[HSE] NiH10P4O16 (P-1): largest absolute integrated magnetization in any Ni atomic sphere = 1.76 μB
[r²SCAN] PuAc2TlO8 (P2/m): E_f = -2.6 eV/atom
[r²SCAN] Rh5ScCa2Ge2 (P4/mbm): reflectivity at 450 nm = 38 %, reflectivity at 550 nm = 47 %, reflectivity at 633 nm = 52 %, reflectivity at 650 nm = 52 %
[r²SCAN] Ir2Hf2La (I4/mmm): width of the photon-energy range with hyperbolic dispersion = 0.00 eV, mean imaginary dielectric constant ε₂ due to interband transitions at wavelengths of 800 to 2500 nm = 27
[r²SCAN] ZnSc3C2 (P63/mmc): total magnetic moment per atom = 0.1 μ_B/atom
[r²SCAN+U] Mn3Ba4O10 (Cmce): average Ba Bader charge = 1.60 e, average Mn Bader charge = 1.95 e, average O Bader charge = -1.22 e
[r²SCAN] RuInCu2O6 (C2/c), Mössbauer hyperfine parameters of 99Ru: δIS (Ru, rel. to Ru metal) = 0.05 mm/s, Ru quadrupole coupling constant = 0.48 mm/s, EFG tensor eigenvalue Vzz for Ru = 6.14 ×10²¹ V/m², EFG asymmetry (Ru) = 0.97
[HSE] PuNa6O6 (R-3): calculated minimum direct band gap = 2.75 eV